Calculated properties

Ga2O3 in the amorphous state, Ga atom (bonded to 5 O; 2.48 Å from the defect) at interstitial H (charge -1; as a hydroxyl; nearest metals Ga at 2.5 Å, Ga at 2.5 Å, Ga at 2.7 Å, Ga at 2.9 Å and Ga at 3.1 Å)
functional: DFT (r2SCAN)
remark: such values missed their lab check; a learned potential made the glass; metals trap two of the electrons
⁷¹Ga C_Q: -5.9 MHz
EFG asymmetry parameter η: 0.87

amorphous InGaZnO4 slab bearing 6.9 OH per square nanometer of surface, band of the Ga-O stretch of O bonded to Ga and Si (mixed with the Si-O stretch of O bonded to Ga and Si; one mode per cell) at the reacting site after the step O-H* + SiH3(NiPr2) → O-SiH3* + HNiPr2, 1.2 nm² supercell
functional: DFT (PBEsol)
remark: one small patch, and a learned potential made the glass; the product may have lower forms
mean bond length ⟨r⟩ of the stretching bonds: 1.796 Å